formula	space group	case	functional	remark	result
monoclinic Fe₂Pd₈Sb	C2/m, #12	(100)-oriented surface, 13.3 Å thick	HSE03	-	calculated energy band gap 0.00 eV
hexagonal MoNi₃	P6₃/mmc, #194	(101̄0)-oriented surface, 8.7 Å thick	DFT (LDA)	-	near-Fermi-level density of states (DOS, window half-width ≈ 0.2 eV) 0.928 states/eV per atom
Mo3VSe8	P-6m2	neutral Se vacancy (site 4 of 4), 36-atom cell	DFT-r2SCAN	-	total spin magnetic moment of the cell 2.972 μ_B; maximum spin magnetic moment on a single atom 1.090 μ_B
monoclinic TaSn₃S₄Se₄	P2/m, #10	neutral Se vacancy (next to 3 Sn), pure-element reservoirs, 24-atom supercell	SOGGA	doubtful: it includes the strain energy of another functional's geometry	E_f 1.60 eV
Ge2Si	P31m	neutral Si vacancy, 36-atom cell	B3PW91	doubtful	total spin magnetic moment of the cell 2 μ_B
tetragonal CaNiAsN	P4/nmm, #129	(100)-oriented surface, 5.5 Å thick	DFT-r2SCAN	-	electron work function 3.17 eV
MgB4	Pnma	(001) surface, 7.4 Å film	PET-MAD-S 1.6 (machine-learned potential)	-	surface energy 2.28 J m⁻²
orthorhombic TiNbMoCo	Imm2, #44	(010)-oriented surface, 4.3 Å thick	DFT-r2SCAN	-	average nearest-neighbor distance 2.425 Å; slab thickness between the outermost nuclei 2.544 Å; shortest interatomic distance 2.336 Å
hexagonal BaCaAs₂	P6̄m2, #187	(112̄0)-oriented surface, 9.5 Å thick	DFT (LDA)	-	electron work function 2.84 eV
orthorhombic In₃Al₄N₇	Imm2, #44	neutral native Al interstitial, 28-atom supercell	DFT-r2SCAN	-	maximum atomic displacement in the host lattice 1.017 Å
Pd2Ag2Al	I4/mmm	neutral Ag vacancy, 25-atom cell, from the pure elements	PET-OMat-S (machine-learned potential)	-	E_f 0.92 eV
monoclinic Zr₃Ga₇	C2/m, #12	(100)-oriented surface, 15.0 Å thick	DFT-r2SCAN	-	surface energy 1.39 J m⁻²
monoclinic MgZr₃Pt₂PdAl₂	Cm, #8	-	DFT-PBEsol	-	near-Fermi-level density of states (DOS, window half-width ≈ 0.4 eV) 0.567 states/eV per atom
Ge8S3Te5	Pm	Se substituting for Te (site 1 of 5), 1 in 10	DFT-PBEsol	-	unit cell dimension a 4.162 Å; b 4.014 Å; unit-cell parameter c 22.69 Å; mean dopant-site bond length (CN = 6) 2.880 Å; relative change in volume per atom -1.213 %
tetragonal Ir₃RhCo₄Al₈	P4/mmm, #123	-	DFT-PBEsol	-	formation energy from the elements -0.80 eV/atom
tetragonal Hf₈Ti₄OsRu₃	I4/mmm, #139	-	BEEF-vdW	doubtful: the cell and its end members may not have kept one structure	Hf₂TiRu–Hf₂TiOs mixing energy (P4/mmm endmembers as reference) -0.744 meV per atom
monoclinic Ga₅AlAs₂Sb₄	Pm, #6	neutral Ga vacancy (site 1 of 5), pure-element reservoirs, 24-atom supercell	DFT (LDA)	doubtful: it includes the strain energy of another functional's geometry	E_f 2.28 eV
tetragonal ScZr₁₂Zn₃	P4/mmm, #123	W replacing Zr (site 3 of 5), 1 of 24 replaced	r2SCAN+SOC	doubtful: it includes the strain energy of another functional's geometry	substitution energy 1.00 eV
HfTiC2	Pmmn	-	r2SCAN+rVV10	-	near-Fermi-level density of states (DOS, window half-width ≈ 0.2 eV) 0.127 states/eV per atom
tetragonal Sc₂FeAl₄Si₂	I4/mmm, #139	-	r2SCAN+rVV10	-	near-Fermi-level density of states (DOS, window half-width ≈ 0.4 eV) 0.401 states/eV per atom
hexagonal Co₅Ni	P6̄2m, #189	(101̄0)-oriented surface, 3.7 Å thick	DFT-r2SCAN	-	surface energy 2.63 J m⁻²
tetragonal NbIr	P4/mmm, #123	Li replacing Nb, 1 of 16 replaced	DFT-HSE06	-	substitution energy 0.92 eV
FeIr3	P4/mmm	Lu substituting for Ir (site 1 of 2), 1 in 24	DFT-r2SCAN	-	substitution energy -0.46 eV
hexagonal Y₃PdIn₂Al₃	P6̄2m, #189	-	DFT-r2SCAN	-	unit cell dimension a 7.169 Å; unit-cell parameter c 4.431 Å; mass per unit volume 5.758 g/cm^3; average nearest-neighbor distance 2.823 Å; shortest interatomic distance 2.743 Å
BaZn2Sb2	-	(100) film, about 13 Å thick (on the ordered crystal's own axes), with Cd for the outermost Zn	DFT-r2SCAN	-	calculated energy band gap 0.00 eV
BaSrCdPBi	Cmc21	(010) surface, 17.0 Å film	HISS	-	E_vac − E_VBM 2.43 eV
MoNi₂	-	(001) surface slab, ~11 Å thick	DFT (LDA)	-	near-Fermi-level density of states (DOS, window half-width ≈ 0.2 eV) 1.042 states/eV per atom
cubic CsBH₄	F4̄3m, #216	(001)-oriented surface, 7.2 Å thick	DFT-HSE06	-	slab thickness between the outermost nuclei 5.046 Å; shortest interatomic distance 1.227 Å
ScHf₂Zn₉	-	(100) surface slab, film thickness ~8 Å, plane indexed on the ordered lattice, Ga replacing the outermost Zn atoms	DFT-r2SCAN	-	calculated energy band gap 0.00 eV
rhombohedral GaAl₃PSb₃	R3m, #160	-	r2SCAN+rVV10	-	near-Fermi-level density of states (DOS, window half-width ≈ 0.2 eV) 0.029 states/eV per atom
orthorhombic AgNO₃	P2₁2₁2, #18	Pb replacing Ag, 1 of 8 replaced	DFT-r2SCAN	-	unit cell dimension a 3.966 Å; b 6.610 Å; unit-cell parameter c 5.152 Å; mean dopant-site bond length (CN = 6) 2.594 Å; relative change in volume per atom 2.570 %
CrCo2Ge	Fm-3m	(110) surface, 8.0 Å film	DFT-PBEsol	-	electron work function 4.71 eV